DFT results

Crystal & Space group & Functional & Remark & Result \\
\hline
KLiPuBr6 & P-31c & r2SCAN+rVV10 & - & saturation magnetisation μ_0M_s 0.16 T \\
Zr7In3N2 & Cmmm & DFT-r2SCAN & metallic, and in good metals electrons carry most of the heat & B/G 2.43; longitudinal acoustic velocity 5.25 km/s; transverse elastic wave velocity vt 2.71 km/s; mean acoustic wave velocity 3.03 km/s; θD 338 K; amorphous limit of the lattice thermal conductivity 0.83 W/mK \\
AgPt2S4 & P2/m & r2SCAN shifted to the HSE06 gap & - & calculated onset energy in excess of the band gap Eg 0.58 eV; direct optical absorption onset E_onset at 10 μm⁻¹ 1.94 eV; direct-transition absorption coefficient α(589 nm) 18 per μm; ideal solar conversion efficiency of a 0.5 micron thick PV cell without phonon-assisted absorption 16.8 % \\
Li5CoN2Br & P4/mmm & r2SCAN shifted to the HSE06 gap & - & calculated onset energy in excess of the band gap Eg 0.20 eV; direct optical absorption onset E_onset at 10 μm⁻¹ 3.85 eV; direct-transition absorption coefficient α(589 nm) 0.00 per μm; ideal solar conversion efficiency of a 0.5 micron thick PV cell without phonon-assisted absorption 5.7 % \\